1. Ti₃Co₂Cu₃ (P6̄2m): SevenNet-l3i5 (machine-learned potential) (remark: doubtful: it relaxed to a cell whose proportions differ from the given one's by over 8%) GH 49.43 GPa, isotropic Young's modulus in the Voigt–Reuss–Hill (VRH) scheme 133.3 GPa, C11 220.0 GPa, C12 119.8 GPa, C13 116.1 GPa, C33 178.8 GPa